First-principles data

[r²SCAN with spin–orbit coupling] Co2MnAl (P4/mmm): magnetocrystalline anisotropy constant = 0.40 MJ/m³, MAE = 0.038 meV per magnetic atom, magnetocrystalline anisotropy field μ₀H_A = 0.96 T
[r²SCAN with spin–orbit coupling] MgHfCoRh (P4mm): magnetocrystalline anisotropy constant = 0.30 MJ/m³, MAE = 0.12 meV per magnetic atom
[r²SCAN with spin–orbit coupling] LaCo3Cu2 (P6/mmm): magnetocrystalline anisotropy constant = 0.56 MJ/m³, MAE = 0.10 meV per magnetic atom
[r²SCAN with spin–orbit coupling] Sc6Co5Pd (Cmmm): magnetocrystalline anisotropy constant = 0.018 MJ/m³, MAE = 0.0044 meV per magnetic atom
[r²SCAN with spin–orbit coupling] VMo3Ga2C2 (P3m1): magnetocrystalline anisotropy constant = 0.066 MJ/m³, MAE = 0.043 meV per magnetic atom
[r²SCAN with spin–orbit coupling] Cr2MnCo5 (I4/mmm): magnetocrystalline anisotropy constant = -1.50 MJ/m³, MAE = -0.11 meV per magnetic atom
[r²SCAN with spin–orbit coupling] CaCoNi (Imma): magnetocrystalline anisotropy constant = 0.40 MJ/m³, MAE = 0.12 meV per magnetic atom, magnetocrystalline anisotropy field μ₀H_A = 2.3 T, magnetic hardness parameter κ = 1.62, upper bound on (BH)_max = 38 kJ/m³
[r²SCAN with spin–orbit coupling] CsGdS4 (P4/nbm): magnetocrystalline anisotropy constant = 0.037 MJ/m³, MAE = 0.035 meV per magnetic atom
[r²SCAN with spin–orbit coupling] Zr2TiSn (P4/mmm): magnetocrystalline anisotropy constant = -0.093 MJ/m³, MAE = -0.050 meV per magnetic atom
[r²SCAN with spin–orbit coupling] NiTi2Te4 (C2/m): magnetocrystalline anisotropy constant = 0.60 MJ/m³, MAE = 0.20 meV per magnetic atom
[r²SCAN with spin–orbit coupling] Sc6Fe2Zn (Immm): magnetocrystalline anisotropy constant = 0.0006 MJ/m³, MAE = 0.0003 meV per magnetic atom
[r²SCAN with spin–orbit coupling] SrFeNiP2 (I-4m2): magnetocrystalline anisotropy constant = -0.17 MJ/m³
[r²SCAN with spin–orbit coupling] CuNiSeS (R3m): magnetocrystalline anisotropy constant = 0.34 MJ/m³, MAE = 0.15 meV per magnetic atom
[r²SCAN with spin–orbit coupling] TiCoRh4Zn2 (P4/mmm): magnetocrystalline anisotropy constant = 0.79 MJ/m³, MAE = 0.53 meV per magnetic atom
[r²SCAN with spin–orbit coupling] YFe3Si2 (P6_3/mmc): magnetocrystalline anisotropy constant = -0.61 MJ/m³, MAE = -0.11 meV per magnetic atom
[r²SCAN with spin–orbit coupling] Mn2Si (I4/mmm): magnetocrystalline anisotropy constant = 0.89 MJ/m³, MAE = 0.10 meV per magnetic atom
[r²SCAN with spin–orbit coupling] CaCo2GeAs (I4mm): magnetocrystalline anisotropy constant = 0.34 MJ/m³, MAE = 0.087 meV per magnetic atom
[r²SCAN with spin–orbit coupling] Zr2FeAg (P4/mmm): magnetocrystalline anisotropy constant = -0.098 MJ/m³, MAE = -0.045 meV per magnetic atom
[r²SCAN with spin–orbit coupling] HfVPd6 (P4/mmm): magnetocrystalline anisotropy constant = 0.0075 MJ/m³, MAE = 0.0057 meV per magnetic atom
[r²SCAN with spin–orbit coupling] Co3Ni12Cu (P4/mmm): magnetocrystalline anisotropy constant = 0.56 MJ/m³, MAE = 0.040 meV per magnetic atom, magnetocrystalline anisotropy field μ₀H_A = 1.5 T, magnetic hardness parameter κ = 0.86, upper bound on (BH)_max = 189 kJ/m³
[r²SCAN with spin–orbit coupling] V4Cr3Ga (P4/mmm): magnetocrystalline anisotropy constant = 0.054 MJ/m³, MAE = 0.0050 meV per magnetic atom
[r²SCAN with spin–orbit coupling] Fe2P3S (Pm): magnetocrystalline anisotropy constant = 0.038 MJ/m³, MAE = 0.0092 meV per magnetic atom
[r²SCAN with spin–orbit coupling] Hf3MoFe8 (R3m): magnetocrystalline anisotropy constant = -0.47 MJ/m³, MAE = -0.062 meV per magnetic atom
[r²SCAN with spin–orbit coupling] Co2RhAl3 (P4/mmm): magnetocrystalline anisotropy constant = 0.030 MJ/m³, MAE = 0.0067 meV per magnetic atom
[r²SCAN with spin–orbit coupling] Co4RhPt (Cmcm): magnetocrystalline anisotropy constant = 0.23 MJ/m³, MAE = 0.027 meV per magnetic atom, magnetocrystalline anisotropy field μ₀H_A = 0.40 T, magnetic hardness parameter κ = 0.37, upper bound on (BH)_max = 340 kJ/m³
[r²SCAN with spin–orbit coupling] MnPd9Sb2 (P4/mmm): magnetocrystalline anisotropy constant = -0.015 MJ/m³, MAE = -0.017 meV per magnetic atom
[r²SCAN with spin–orbit coupling] MgZr3Co2 (P4/mmm): magnetocrystalline anisotropy constant = 0.25 MJ/m³, MAE = 0.088 meV per magnetic atom
[r²SCAN with spin–orbit coupling] Pd5Pt (C2/m): magnetocrystalline anisotropy constant = 2.02 MJ/m³, MAE = 0.19 meV per magnetic atom, magnetocrystalline anisotropy field μ₀H_A = 15 T, magnetic hardness parameter κ = 4.59, upper bound on (BH)_max = 24 kJ/m³
[r²SCAN with spin–orbit coupling] Nb2Fe3Zn (P6_3/mmc): magnetocrystalline anisotropy constant = 1.08 MJ/m³, MAE = 0.18 meV per magnetic atom
[r²SCAN with spin–orbit coupling] Fe3Rh4 (I4/mmm): magnetocrystalline anisotropy constant = -1.07 MJ/m³, MAE = -0.21 meV per magnetic atom
[r²SCAN with spin–orbit coupling] LiMnCrF6 (P-31c): magnetocrystalline anisotropy constant = -0.059 MJ/m³, MAE = -0.019 meV per magnetic atom
[r²SCAN with spin–orbit coupling] W2CrIr9 (P4/mmm): magnetocrystalline anisotropy constant = 3.64 MJ/m³, MAE = 3.9 meV per magnetic atom